## Ba2Sn2Te (R-3m), element: Sn
r2SCAN, calibrated results
isomer shift of ¹¹⁹Sn: 2.19 mm/s